| Formula | Case | Theory | Remark | Result |
|---|---|---|---|---|
| a-InZnO (In:Zn = 1:3) | O atom (bonded to 3 In and 1 Zn; 3.70 Å from the defect) at an O vacancy (charge 0; the missing O was bonded to 2 In and 2 Zn; nearest metals In at 1.5 Å, In at 2.0 Å, Zn at 2.5 Å, Zn at 2.9 Å and Zn at 3.0 Å) | r2SCAN meta-GGA | such values missed their lab check; a learned potential made the glass; includes a lasting rearrangement of the glass | quadrupole coupling C_Q of ¹⁷O 4.19 MHz; field-gradient asymmetry η 0.25 |
| In-Ga-Zn oxide (amorphous, 3:2:1 metal atomic ratio) | O atom (bonded to 3 In and 1 Ga; 3.53 Å from the defect) at interstitial H (charge +1; as a hydroxyl; nearest metals Ga at 2.4 Å, Zn at 2.7 Å, In at 2.7 Å, Ga at 2.8 Å and In at 3.2 Å) | HSE06 on r2SCAN geometries | such values missed their lab check; a learned potential made the glass | quadrupole coupling C_Q of ¹⁷O 4.05 MHz |
| amorphous Ga2O3 | O atom (bonded to 3 Ga; 2.56 Å from the defect) at an O vacancy holding two H (charge +2; as one H on metal and a hydroxyl; the missing O was bonded to 3 Ga; nearest metals Ga at 1.9 Å, Ga at 2.3 Å, Ga at 2.5 Å, Ga at 2.7 Å and Ga at 2.9 Å) | LAK on r2SCAN geometries | such values missed their lab check; a learned potential made the glass | quadrupole coupling C_Q of ¹⁷O 4.80 MHz |
| In-Ga-Zn oxide (amorphous, 3:1:1 metal atomic ratio) | O atom (bonded to 1 In, 1 Ga and 2 Zn; 3.91 Å from the defect) at an O vacancy holding one H (charge -1; as H on metal; the missing O was bonded to 2 In and 1 Ga; nearest metals In at 2.0 Å, Ga at 2.2 Å, In at 2.3 Å, In at 3.4 Å and Ga at 3.6 Å) | HSE06 on r2SCAN geometries | such values missed their lab check; a learned potential made the glass; metals trap two of the electrons, and in HSE06 such forms are almost never as stable as charge +1 | quadrupole coupling C_Q of ¹⁷O -2.13 MHz |
| In-Ga-Zn oxide (amorphous, 3:1:2 metal atomic ratio) | O atom (bonded to 1 In and 3 Zn; 2.91 Å from the defect) at an O vacancy holding one H (charge -1; as H on metal; the missing O was bonded to 1 In and 2 Zn; nearest metals Zn at 1.8 Å, Zn at 2.0 Å, In at 2.1 Å, In at 3.3 Å and Ga at 3.4 Å) | HSE06 on r2SCAN geometries | such values missed their lab check; a learned potential made the glass; it may ionize in a larger cell; metals trap two of the electrons, and in HSE06 such forms are almost never as stable as charge +1 | quadrupole coupling C_Q of ¹⁷O 2.77 MHz |
| a-InZnO (In:Zn = 5:1) | O atom (bonded to 4 In; 3.04 Å from the defect) at an O vacancy (charge 0; the missing O was bonded to 3 In; nearest metals In at 1.6 Å, In at 1.9 Å, In at 2.1 Å, In at 3.6 Å and In at 3.6 Å) | r2SCAN meta-GGA | such values missed their lab check; a learned potential made the glass; the sign means little, as η is near 1 | quadrupole coupling C_Q of ¹⁷O -2.29 MHz; field-gradient asymmetry η 1 |
| amorphous In-Ga oxide (In:Ga = 3:1) | O atom (bonded to 2 In and 1 Ga; 3.26 Å from the defect) at interstitial H (charge +1; as a hydroxyl; nearest metals In at 2.5 Å, In at 2.7 Å, In at 2.9 Å, In at 3.2 Å and In at 3.3 Å) | LAK on r2SCAN geometries | such values missed their lab check; a learned potential made the glass | quadrupole coupling C_Q of ¹⁷O 3.99 MHz |
| amorphous In-Ga oxide (In:Ga = 1:5) | O atom (bonded to 1 In and 2 Ga; 2.70 Å from the defect) at an O vacancy holding one H (charge +1; as H on metal; the missing O was bonded to 1 In and 2 Ga; nearest metals Ga at 1.7 Å, Ga at 1.8 Å, In at 2.6 Å, Ga at 3.3 Å and In at 3.7 Å) | LAK on r2SCAN geometries | such values missed their lab check; a learned potential made the glass | quadrupole coupling C_Q of ¹⁷O 3.95 MHz |
| a-InGaO (In:Ga = 1:1) | O atom (bonded to 3 Ga; 2.47 Å from the defect) at an O vacancy with one H 2.1 Å away (charge -1; as H on metal; the missing O was bonded to 3 Ga; the metals nearest to the vacant site are Ga at 1.7 Å, In at 1.7 Å, Ga at 2.7 Å, Ga at 3.3 Å and Ga at 3.4 Å) | r2SCAN meta-GGA | such values missed their lab check; a learned potential made the glass; metals trap two of the electrons, and in HSE06 such forms are almost never as stable as charge +1; includes a lasting rearrangement of the glass | quadrupole coupling C_Q of ¹⁷O 6.32 MHz; field-gradient asymmetry η 0.10 |
| a-GaZnO (Ga:Zn = 1:1) | O atom (bonded to 1 Ga and 2 Zn; 2.73 Å from the defect) at an O vacancy (charge 0; the missing O was bonded to 2 Ga and 1 Zn; nearest metals Ga at 1.4 Å, Zn at 1.8 Å, Ga at 2.0 Å, Zn at 3.1 Å and Zn at 3.2 Å) | LAK on r2SCAN geometries | such values missed their lab check; a learned potential made the glass | quadrupole coupling C_Q of ¹⁷O 4.89 MHz |
| a-InZnO (In:Zn = 2:1) | O atom (bonded to 4 In at 2.19 to 2.29 Å), no defects, quench #7 | r2SCAN meta-GGA | such values missed their lab check; a learned potential made the glass | quadrupole coupling C_Q of ¹⁷O -1.98 MHz; field-gradient asymmetry η 0.84 |
| In-Ga-Zn oxide (amorphous, 1:1:4 metal atomic ratio) | O atom (bonded to 1 Ga and 3 Zn; 3.05 Å from the defect) at an O vacancy holding one H (charge +1; as H on metal; the missing O was bonded to 1 In and 3 Zn; nearest metals Zn at 1.8 Å, Zn at 1.8 Å, Zn at 2.0 Å, In at 2.4 Å and Ga at 3.6 Å) | LAK on r2SCAN geometries | such values missed their lab check; a learned potential made the glass | quadrupole coupling C_Q of ¹⁷O -2.12 MHz |
| In-Ga-Zn oxide (amorphous, 5:1:3 metal atomic ratio) | O atom (bonded to 4 In; 2.75 Å from the defect) at an O vacancy holding one H (charge +1; as H on metal; the missing O was bonded to 4 In; nearest metals In at 2.0 Å, In at 2.0 Å, In at 2.3 Å, In at 3.6 Å and In at 3.6 Å) | LAK on r2SCAN geometries | such values missed their lab check; a learned potential made the glass | quadrupole coupling C_Q of ¹⁷O 2.01 MHz |
| amorphous Ga-Zn oxide (Ga:Zn = 1:5) | O atom (bonded to 4 Zn; 3.34 Å from the defect) at an O vacancy holding two H (charge 0; as two H on metals; the missing O was bonded to 1 Ga and 3 Zn; nearest metals Zn at 1.6 Å, Ga at 2.0 Å, Zn at 2.2 Å, Zn at 2.3 Å and Ga at 3.3 Å) | HSE06 on r2SCAN geometries | such values missed their lab check; a learned potential made the glass | quadrupole coupling C_Q of ¹⁷O 2.18 MHz |
| amorphous In-Ga-Zn oxide (In:Ga:Zn = 1:3:6) | O atom (bonded to 4 Zn at 1.96 to 1.99 Å), defect-free, quenched sample 6 | HSE06 on r2SCAN geometries | such values missed their lab check; a learned potential made the glass; the sign means little, as η is near 1 | quadrupole coupling C_Q of ¹⁷O 1.75 MHz |
| In-Ga-Zn oxide (amorphous, 2:3:1 metal atomic ratio) | O atom (bonded to 2 Ga and 1 Zn; 3.17 Å from the defect) at an O vacancy with one H 4.2 Å away (charge -1; as H on metal; the missing O was bonded to 2 In and 2 Ga; the metals nearest to the vacant site are In at 1.6 Å, Zn at 1.8 Å, Ga at 1.9 Å, Ga at 3.1 Å and Ga at 3.6 Å) | HSE06 on r2SCAN geometries | such values missed their lab check; a learned potential made the glass; it may ionize in a larger cell; metals trap two of the electrons, and in HSE06 such forms are almost never as stable as charge +1 | quadrupole coupling C_Q of ¹⁷O 5.91 MHz |
| a-GaZnO (Ga:Zn = 1:2) | O atom (bonded to 1 Ga and 3 Zn at 1.90 to 2.23 Å), no defects, quench #6 | r2SCAN meta-GGA | such values missed their lab check; a learned potential made the glass | quadrupole coupling C_Q of ¹⁷O -2.31 MHz; field-gradient asymmetry η 0.23 |
| amorphous In-Ga-Zn oxide (In:Ga:Zn = 1:1:2) | O atom (bonded to 2 In, 1 Ga and 1 Zn; 3.38 Å from the defect) at an O vacancy (charge +2; the missing O was bonded to 2 In and 2 Zn; nearest metals Zn at 1.8 Å, In at 2.3 Å, In at 2.3 Å, Zn at 2.8 Å and Ga at 3.3 Å) | r2SCAN meta-GGA | such values missed their lab check; a learned potential made the glass | quadrupole coupling C_Q of ¹⁷O -2.23 MHz; field-gradient asymmetry η 0.80 |
| InGaZnO4 quenched into the amorphous state at 3 K ps⁻¹ | O atom (bonded to 1 In, 1 Ga and 2 Zn; 3.24 Å from the defect) at an O vacancy (charge +2; the missing O was bonded to 2 In and 1 Ga; nearest metals Ga at 2.3 Å, In at 2.5 Å, Zn at 2.6 Å, In at 2.9 Å and Zn at 3.2 Å) | LAK on r2SCAN geometries | such values missed their lab check; a learned potential made the glass; includes a lasting rearrangement of the glass | quadrupole coupling C_Q of ¹⁷O -2.76 MHz |
| a-GaZnO (Ga:Zn = 2:1) | O atom (bonded to 3 Ga and 1 Zn at 1.88 to 2.14 Å), no defects, quench #4 | HSE06 on r2SCAN geometries | such values missed their lab check; a learned potential made the glass | quadrupole coupling C_Q of ¹⁷O 2.63 MHz |
| a-InGaO (In:Ga = 1:2) | O atom (bonded to 3 Ga; 3.56 Å from the defect) at interstitial H (charge -1; as H on metal; nearest metals In at 1.9 Å, In at 2.0 Å, Ga at 3.2 Å, Ga at 3.2 Å and In at 3.5 Å) | r2SCAN meta-GGA | such values missed their lab check; a learned potential made the glass; usually not the lowest form at this charge; includes a lasting rearrangement of the glass | quadrupole coupling C_Q of ¹⁷O 4.95 MHz; field-gradient asymmetry η 0.89 |
| a-InZnO (In:Zn = 1:1) | O atom (bonded to 2 In and 2 Zn; 2.99 Å from the defect) at an O vacancy holding one H (charge -1; as H on metal; the missing O was bonded to 1 In and 3 Zn; nearest metals Zn at 2.2 Å, Zn at 2.2 Å, Zn at 2.2 Å, In at 2.3 Å and Zn at 2.7 Å) | HSE06 on r2SCAN geometries | such values missed their lab check; a learned potential made the glass; it may ionize in a larger cell; metals trap two of the electrons, and in HSE06 such forms are almost never as stable as charge +1 | quadrupole coupling C_Q of ¹⁷O 0.81 MHz |
| In-Ga-Zn oxide (amorphous, 2:1:2 metal atomic ratio) | O atom (bonded to 2 Ga and 1 Zn; 3.17 Å from the defect) at interstitial H (charge -1; as H on metal; nearest metals Zn at 1.7 Å, Ga at 2.0 Å, Zn at 2.0 Å, Ga at 3.1 Å and Zn at 3.2 Å) | r2SCAN meta-GGA | such values missed their lab check; a learned potential made the glass; usually not the lowest form at this charge | quadrupole coupling C_Q of ¹⁷O 4.93 MHz; field-gradient asymmetry η 0.37 |
| In-Ga-Zn oxide (amorphous, 5:1:6 metal atomic ratio) | O atom (bonded to 4 Zn; 3.09 Å from the defect) at interstitial H (charge +1; as a hydroxyl; nearest metals Zn at 2.4 Å, Ga at 2.6 Å, Zn at 2.6 Å, Zn at 2.7 Å and In at 2.8 Å) | HSE06 on r2SCAN geometries | such values missed their lab check; a learned potential made the glass | quadrupole coupling C_Q of ¹⁷O 0.81 MHz |